According to r2SCAN ΔSCF, the nearest metal to an H on metal at an O vacancy holding one H (charge -1; with two electrons trapped on metals) in amorphous oxide with a metal composition of In:Ga:Zn = 5:1:6 (remark: not checked against measurements; a learned potential made the glass; without the cell's charged background, about 0.2 eV higher per unit of positive charge; most sites may ionize in a larger cell; some sites include a lasting rearrangement of the glass; most sites are probably less stable than at charge +1) has a core-level In 3d binding-energy shift (relative to its element's mean in the defect-free film, mean over 8 sites where that is In) of -0.08 eV, a core-level In 3d binding-energy shift (relative to its element's mean in the defect-free film, lowest of 8 sites where that is In) of -0.48 eV and a core-level In 3d binding-energy shift (relative to its element's mean in the defect-free film, highest of 8 sites where that is In) of 0.24 eV.
According to HSE06 ΔSCF on r2SCAN geometries, an In atom (with a share of the trapped electrons; neighbours O at 2.14, 2.20, 2.21 and 2.38 Å; nearest metal Zn at 2.81 Å; 1.89 Å from the defect) at an O vacancy with one H 2.2 Å away (charge -1; as H on metal; the missing O was bonded to 1 In and 3 Zn; the metals nearest to the vacant site are Zn at 1.6 Å, In at 1.9 Å, Zn at 2.1 Å, Zn at 2.2 Å and Zn at 3.2 Å) in a-InZnO (In:Zn = 1:3) (remark: not checked against measurements; a learned potential made the glass; the structure isn't a minimum in HSE06; it may ionize in a larger cell; metals trap two of the electrons, and in HSE06 such forms are almost never as stable as charge +1; without the cell's charged background, about 0.2 eV higher per unit of positive charge) has a core-level In 3d binding-energy shift (relative to its element's mean in the defect-free film) of -0.58 eV.
According to r2SCAN ΔSCF, an In atom (with a share of the trapped electrons; neighbours O at 2.09, 2.15, 2.16 and 2.27 Å; nearest metal In at 2.87 Å; 1.8 Å from the defect) at an O vacancy (charge 0; the missing O was bonded to 3 In and 1 Ga; nearest metals In at 1.8 Å, In at 2.0 Å, Ga at 2.1 Å, In at 2.7 Å and Ga at 3.7 Å) in a-InGaO (In:Ga = 3:1) (remark: not checked against measurements; a learned potential made the glass; it may ionize in a larger cell) has a core-level In 3d binding-energy shift (relative to its element's mean in the defect-free film) of -0.51 eV.
According to LAK ΔSCF on r2SCAN geometries, an In atom (neighbours O at 2.09, 2.09, 2.11, 2.15, 2.23 and 2.61 Å; nearest metal Ga at 3.23 Å) in amorphous oxide with a metal composition of In:Ga:Zn = 2:3:1 (defect-free quenched configuration #7) (remark: not checked against measurements; a learned potential made the glass) has a core-level In 3d binding-energy shift (relative to its element's mean in the defect-free film) of -0.26 eV.
At the HSE06 ΔSCF on r2SCAN geometries level, an In atom (neighbours O at 2.13, 2.16, 2.19, 2.25 and 2.27 Å; H at 1.92 Å; nearest metal Zn at 3.20 Å; 1.92 Å from the defect) at an O vacancy holding two H (charge +2; as one H on metal and a hydroxyl; the missing O was bonded to 3 In and 1 Zn; nearest metals In at 2.1 Å, In at 2.1 Å, Zn at 2.5 Å, In at 2.6 Å and Zn at 3.2 Å) in amorphous oxide with a metal composition of In:Ga:Zn = 2:1:3 (remark: not checked against measurements; a learned potential made the glass; without the cell's charged background, about 0.2 eV higher per unit of positive charge) shows a core-level In 3d binding-energy shift (relative to its element's mean in the defect-free film) of 0.37 eV.
At the r2SCAN ΔSCF level, an In atom (with a share of the trapped electrons; neighbours O at 2.19 and 2.26 Å; nearest metal Zn at 2.93 Å; 2.32 Å from the defect) at an O vacancy holding one H (charge -1; as H on metal; the missing O was bonded to 1 In and 2 Zn; nearest metals Zn at 1.7 Å, Zn at 1.9 Å, In at 2.3 Å, Ga at 3.3 Å and Ga at 3.7 Å) in amorphous oxide with a metal composition of In:Ga:Zn = 1:2:1 (remark: not checked against measurements; a learned potential made the glass; metals trap two of the electrons, and in HSE06 such forms are almost never as stable as charge +1; without the cell's charged background, about 0.2 eV higher per unit of positive charge) shows a core-level In 3d binding-energy shift (relative to its element's mean in the defect-free film) of 0.01 eV.
At the HSE06 ΔSCF on r2SCAN geometries level, an In atom (neighbours O at 2.09, 2.10, 2.14, 2.18 and 2.24 Å; nearest metal In at 3.17 Å; 2.1 Å from the defect) at an O vacancy (charge +2; the missing O was bonded to 4 In; nearest metals In at 2.1 Å, In at 2.4 Å, In at 2.6 Å, In at 3.1 Å and In at 3.1 Å) in a-InZnO (In:Zn = 5:1) (remark: not checked against measurements; a learned potential made the glass; without the cell's charged background, about 0.2 eV higher per unit of positive charge) shows a core-level In 3d binding-energy shift (relative to its element's mean in the defect-free film) of 0.52 eV.
According to r2SCAN ΔSCF, an In atom (with a share of the trapped electrons; neighbours O at 2.21, 2.25, 2.25 and 2.35 Å; nearest metal In at 2.86 Å; 1.75 Å from the defect) at an O vacancy (charge 0; the missing O was bonded to 2 In and 1 Zn; nearest metals In at 1.8 Å, Zn at 2.0 Å, In at 2.1 Å, In at 3.5 Å and Ga at 3.5 Å) in amorphous oxide with a metal composition of In:Ga:Zn = 4:2:3 (remark: not checked against measurements; a learned potential made the glass) has a core-level In 3d binding-energy shift (relative to its element's mean in the defect-free film) of -0.19 eV.